DFT results

SevenNet-l3i5 (machine-learned potential) predicts that I6In2NaY (space group #146) has an enthalpy of formation of -1.11 eV/atom.
DFT (PBEsol) predicts that CuF2 (copper difluoride) (space group #205) has an enthalpy of formation of -1.46 eV/atom. As measured, CuF2 (P21/c) has a formation enthalpy of -542.7 kJ/mol (298 K).
SOGGA predicts that Ga3Ni (space group #136) has an enthalpy of formation of -0.25 eV/atom.
DFT (PBEsol) predicts that PbSe5Zn4 (space group #119) has an enthalpy of formation of -0.55 eV/atom.
revTPSS predicts that CrMoO6 (space group #123) (remark: doubtful: it includes the strain energy of another functional's geometry) has an enthalpy of formation of -1.35 eV/atom.
r2SCAN meta-GGA gives KNiCl3 (potassium trichloronickelate(II)) (space group #221) (remark: not the ground state; doubtful) an enthalpy of formation of -1.35 eV/atom.
DFT (PBEsol) gives CoFe4IrSi2 (space group #115) an enthalpy of formation of -0.40 eV/atom.
DFT (PBEsol) gives AgO8S2Y (space group #12) an enthalpy of formation of -1.82 eV/atom.